Calculated properties

PBEsol run on La3Mg3Ni2Al [P-62m], (10-11) surface plane, NM calculation finished: work function = 3.24 eV
r2SCAN run on PdHfTi2S6 [P312], (2-1-12) surface plane finished: work function = 5.20 eV
r2SCAN+rVV10 run on BaBeSi [P63/mmc], (10-13) surface plane finished: work function = 2.46 eV
r2SCAN run on AlTaN2 [P63/mmc], (10-12) surface plane finished: work function = 4.37 eV
r2SCAN run on CaPd2Ga2 [P4/nmm], (111) surface finished: work function = 3.91 eV
r2SCAN run on FePd3Tl [Cmmm], (010) surface plane finished: work function = 4.20 eV
r2SCAN run on Ti2Ta3Ni13Te2 [P-4m2], (001) surface plane, NM calculation finished: work function = 4.57 eV
r2SCAN run on Pd3Au3Zn2Ga2Al2 [P-3m1], (11-20) surface finished: work function = 4.76 eV
r2SCAN run on La2Pd6B [R-3m], (21-31) surface finished: work function = 3.90 eV
r2SCAN run on Mn2Os3Si [Immm], (100) surface finished: work function = 4.94 eV
r2SCAN run on AcCo2Si2 [Pnma], (001) surface plane, NM calculation finished: work function = 2.53 eV
r2SCAN run on MnFe [Pmma], (001) surface plane finished: work function = 4.06 eV
r2SCAN run on GaHfV2N2 [P63/mmc], (10-10) surface finished: work function = 3.36 eV
r2SCAN run on HoPt [Pnma], (211) surface plane finished: work function = 3.39 eV
r2SCAN run on CaPt2Al2 [I4/mmm], (103) surface finished: work function = 3.90 eV
r2SCAN run on W2NiRu [I4/mmm], (112) surface plane, NM calculation finished: work function = 5.09 eV
r2SCAN+rVV10 run on RhPdIn2 [Fm-3m], (211) surface plane finished: work function = 4.48 eV
r2SCAN run on V3O [C2/m], (20-1) surface plane finished: work function = 3.38 eV
r2SCAN+rVV10 run on Ba5Ge3O [P4/ncc], (100) surface plane finished: work function = 1.92 eV
r2SCAN run on W4CoNiB4 [Pmmm], (121) surface plane, NM calculation finished: work function = 4.67 eV
r2SCAN run on RuGaAl [I4mm], (110) surface plane finished: work function = 4.38 eV
r2SCAN run on Zr2Sn [Pnma], (101) surface plane finished: work function = 3.87 eV
r2SCAN run on Mo2N [Cmcm], (111) surface plane finished: work function = 4.54 eV; vs measured: Mo2N (phase not stated): work function 5.33 eV
r2SCAN run on Ti2W2AlC3 [P63/mmc], (10-12) surface plane finished: work function = 4.05 eV